First-principles data

| crystal | case | functional | remark | Q_Bader of O (ground state) [e] | Bader charge of O with the core hole (hole charge included) [e] |
|---|---|---|---|---|---|
| α-cristobalite SiO2(101) with 4.9 single silanols per nm² | surface O atom (bonded to H and Si, and to Hf of the adsorbate; level with the adsorbate-free surface's top heavy atom) beside the adsorbed product of the step O-Hf(NEtMe)3* + O3 → O-Hf(NEtMe)2(NMeCHMe-OOOH)* (earlier: Hf(NEtMe)4 binds at O-H and loses NEtMe as HNEtMe), coverage 0.61 per nm² | r²SCAN on r²SCAN+rVV10 geometries | the product may have lower forms | -1.48 | -0.92 |